DFT (PBEsol) run on TiMnNiAl in No. 216 finished: DOS near E_F (about ±0.2 eV) = 0.435 states/eV per atom, average Fermi velocity = 1.577 10⁵ m/s, Voigt–Reuss–Hill shear modulus = 103.3 GPa, E_Hill = 262.0 GPa, second-order elastic constant C11 = 323.2 GPa, second-order elastic constant C12 = 121.0 GPa
DFT (r2SCAN) run on Rh2CuV in No. 225, constrained to the Rh2CuPb lattice (remark: doubtful: the average over energy may be far from the value at the Fermi level itself, and can even change the other way) finished: DOS near E_F (about ±0.2 eV) = 0.495 states/eV per atom